Calculated properties

According to RPBE, an isolated Ru adatom at the A-type step (square microfacet) of Ru(0001), with every third edge site occupied by Ta (remark: the added element's arrangement is assumed) has an energy at the lower step edge relative to the terrace of -1.053 eV. At the ωB97X-D3(BJ) level, gaseous PH2F⁻ (doublet, anion of: fluorophosphine) (remark: the ion is at best metastable) shows a distance from the phosphorus centre to a ligand hydrogen atom of 1.420 Å, a distance between P and F of 2.022 Å, a θ_F-P-H of 87 deg and a H–P–H interatomic angle of 94 deg. According to DFT (PBEsol), wurtzite Al0.75Sc0.25N with Ca on 2.08% of the cation sites and Hf on 2.08% of the cation sites (stress-free, one quasi-random Al34Sc12HfCaN48 cell) has a basal-plane static dielectric constant at fixed strain of 9.82 and a c-axis static dielectric constant, strain-clamped of 13.21. According to r2SCAN+rVV10//rev-vdW-DF2, the reaction Rh(acac)(cod)* → Rh(cod)* + acac* on Rh(111) precovered with 3.8 NH per nm² (1.57 nm² cell, acac: acetylacetonate, cod: 1,5-cyclooctadiene) (remark: the same calculation in rev-vdW-DF2 missed its lab check on clean surfaces' barriers; DFT didn't follow the whole path; the slab's lower magnetic state isn't used; the clean surface's value is doubtful) has a transition-state destabilisation relative to the clean surface, both energies referenced to the gas (positive = less stable) of 0.72 eV.